1. In4PAs2Sb in R3m, -2.25% biaxial strain in the (0001) plane: PBE calculated band-gap energy 0.00 eV
2. rhombohedral cerium lead gallium oxide CePbGa$_2$O$_6$ in R32, rhombohedral, under uniaxial strain of -0.75% in the [0001] direction: PBE (remark: doubtful: the differences between the cells may be largely numerical noise or rounding) hole effective mass m$_h$* harmonically averaged over directions 1.872 m₀
3. NiAs-type VP: PBE DOS within ~0.2 eV of E$_F$ 0.594 states/eV per atom, ⟨v$_F$⟩ 2.613 10⁵ m/s
4. tetragonal ordered Hf$_{0.25}$Zr$_{0.75}$Se$_2$ in P-4m2, tetragonal: PBEsol mean atomic volume 23.2 Å³ per atom
5. WTi4C5 in R-3m, +1% biaxial strain in the (10-10) plane: PBE out-of-plane strain normal to (10-10) -0.521 %
6. cubic AgTaO$_3$, (001)-plane biaxial strain: -3%: revPBE hole effective mass m$_h$* harmonically averaged over directions 0.841 m₀
7. tetragonal B$_2$NAs in P-4m2, tetragonal, under uniaxial strain of -0.5% in the [001] direction: PBE mean atomic volume 9.6 Å³ per atom
8. Hf3Zr2N5 in Immm: PBE mean atomic volume 11.8 Å³ per atom